4H-SiC (P63mc), C on Si's site next to Cl on C's site, 4H polytype, charge 0, spin 1/2, on the hexagonal site of C and the quasi-cubic site of Si, about Cs symmetry, nucleus: C with 3 C at 1.60 to 1.61 Å, part of the defect, 4.25 Å from the atom with the most spin; PBEsol on HSE06 geometries; isotropic ¹³C hyperfine coupling constant: 4.51 MHz; b(¹³C) (where A∥ = a + 2b): 0.13 MHz; site spin magnetisation (Voronoi-cell integration): 0.001 electrons
C (Fd-3m), O on C's site next to O on C's site, charge +1, spin 1/2, about Cs symmetry, nucleus: C with 4 C at 1.53 to 1.55 Å, 2.34 Å from the atom with the most spin; PBEsol on HSE06 geometries; isotropic ¹³C hyperfine coupling constant: 26.4 MHz; b(¹³C) (where A∥ = a + 2b): 3.05 MHz; site spin magnetisation (Voronoi-cell integration): 0.027 electrons